Crystal; Symmetry; System; Theory; Remark; Result
TiVO4; P2_1/m; phosphorus atom occupying an oxygen lattice site (site 4 of 4), 1/16 substitution; PBEsol+U; -; "total spin moment per cell 3.001 Bohr magnetons; largest local spin magnetic moment μ_spin 1.024 Bohr magnetons"
CoAu2CuSn4 (11-20) surface; P3m1; slab thickness = 10.3 Å; HSE06; -; work function 4.52 eV
powellite (calcium molybdate); -; copper atom occupying a calcium lattice site, 1/4 substitution; CAM-B3LYP; -; "calculated energy separation between the highest filled and lowest empty states 6.484 eV; total spin moment per cell 1 Bohr magnetons; largest local spin magnetic moment μ_spin 0.789 Bohr magnetons"
Sn5HgSe6 (010) surface; C2/m; slab thickness = 6.3 Å; PET-OMat-S (machine-learned potential); -; surface energy per unit area 0.44 J m-2
Au5Cu4Ge (110) surface; P4/mmm; slab thickness = 4.4 Å; PBEsol; -; average DOS within approximately ±0.2 eV of the Fermi level 0.341 states/eV per atom
Cs2CaCdI6; -; (10-10) film, about 7 Å thick, with Br for the outermost I; WC; -; calculated E_gap 2.79 eV
K2Mg2Si2O7 (10-10) surface; P-31m; slab thickness = 13.2 Å; SOGGA; doubtful: it includes the strain energy of another functional's geometry; surface energy per unit area 0.78 J m-2
Y2FeCo3; P63/mmc; (10-10) surface, 4.4 Å film; r²SCAN; -; work function 2.78 eV
CsRbHCl; R3m; neutral H vacancy, 28-atom cell, from the pure elements; MACE-MPA-0+D3(BJ) (machine-learned potential); -; defect formation energy 1.08 eV
Y3Cu4Zn2; C2/m; -; PBEsol; -; average volume per atom 18.0 A^3/atom
ordered HfSe1.2Te0.8; -; bromine atom occupying a tellurium lattice site (site 3 of 4) in a sheet, 1/8 substitution; r²SCAN; -; "calculated max. energy gap near E_F 0.425 eV; calculated energy separation between the highest filled and lowest empty states 0.000 eV"
MoPd6Al; P4/mmm; W substituting for Mo, 1 in 4; HSE06; -; "average DOS within approximately ±0.4 eV of the Fermi level 0.281 states/eV per atom; spin polarisation near the Fermi level 44.17 %; total spin moment per cell 5.712 Bohr magnetons; largest local spin magnetic moment μ_spin 1.684 Bohr magnetons"
CsScGeBr6; P312; -; PET-OMat-S (machine-learned potential); -; "Voigt–Reuss–Hill shear modulus 4.44 GPa; modulus of elasticity (Hill average) 11.84 GPa; elastic stiffness constant C11 23.39 GPa; elastic stiffness constant C12 12.90 GPa; elastic stiffness constant C13 7.73 GPa; elastic stiffness constant C33 11.87 GPa"
Ti2NbMn3; P4/mmm; neutral Nb-on-Mn antisite (next to 8 Ti), 24-atom cell; r²SCAN; -; "average DOS within approximately ±0.4 eV of the Fermi level 0.770 states/eV per atom; spin polarisation near the Fermi level -25.80 %; total spin moment per cell 7.533 Bohr magnetons; largest local spin magnetic moment μ_spin 3.131 Bohr magnetons"
Fe12Pd3Pt; Im-3m; -; PBEsol; -; E_f 0.06 eV per atom
Ti4GaGe7; C2; neutral antisite gallium on the germanium sublattice (site 5 of 5), 48-atom host supercell, chemical potentials taken from the elemental phases; r²SCAN+SOC; doubtful: it includes the strain energy of another functional's geometry; defect formation energy -0.12 eV
SrIr2SnSb (100) surface; P4/nmm; slab thickness = 8.8 Å; PBEsol; -; average DOS within approximately ±0.2 eV of the Fermi level 0.557 states/eV per atom
Ti6PtGe2; P-62m; -; PET-OMat-S (machine-learned potential); without LO-TO splitting; maximum zone-center phonon frequency (no LO-TO splitting) 289 cm-1
TiPd2Zn3; P4mm; -; LDA; -; net spin moment 0.00 Bohr magnetons per atom
Sr2Rh (111) surface; Fm-3m; slab thickness = 8.3 Å; optB88-vdW; doubtful: it includes the strain energy of another functional's geometry; surface energy per unit area 0.72 J m-2
LiSr4B3N6; Im-3m; -; AK13; -; reciprocal of the direction-averaged inverse hole effective mass 0.937 m₀
ordered Mg0.375Cd0.375Zn0.25S; P-4; neutral zinc vacancy (site 2 of 2), 32-atom host supercell, chemical potentials taken from the elemental phases; MACE-MPA-0 (machine-learned potential); -; defect formation energy 3.45 eV
ordered Sr0.5Ca0.5Ni2Sn; P-6m2; indium atom occupying a tin lattice site, 1/8 substitution; HSE06; -; energy of substitution 0.69 eV
Ru3CoRh2Al6; Cmmm; -; HSE06; -; average DOS within approximately ±0.4 eV of the Fermi level 0.276 states/eV per atom
MgNi6Ge6; P6/mmm; (10-11) surface, 11.4 Å film; r²SCAN+rVV10; -; work function 3.94 eV
La2AsSe; P4/mmm; -; PBEsol; -; bulk modulus B 76 GPa
Ni3Cu4 (001) surface; C2/m; slab thickness = 15.6 Å; r²SCAN; -; surface energy per unit area 2.09 J m-2
Sr2Ca2FePtO8; Amm2; -; r²SCAN-L; doubtful: it includes the strain energy of another functional's geometry; ΔE_mix vs. Cmmm Sr4FePtO8 and Cmmm Ca4FePtO8 10.83 meV atom⁻¹
Sr4Au3Bi; I4/mmm; -; r²SCAN+D4; -; average DOS within approximately ±0.4 eV of the Fermi level 0.484 states/eV per atom
MgLa2O4; Cmce; copper atom occupying a magnesium lattice site, 1/4 substitution; HSE06; -; "calculated max. energy gap near E_F 4.100 eV; calculated energy separation between the highest filled and lowest empty states 4.100 eV; total spin moment per cell 1 Bohr magnetons; largest local spin magnetic moment μ_spin 0.737 Bohr magnetons"
HfPdNiAl; P-3m1; -; r²SCAN; -; average DOS within approximately ±0.2 eV of the Fermi level 0.513 states/eV per atom
Nb2Ru2Au; P4/mbm; neutral Au vacancy, 30-atom cell; r²SCAN; -; "average outward relaxation of the first-neighbor shell around the defect -0.004 Å; maximum atomic displacement in the host lattice 0.174 Å"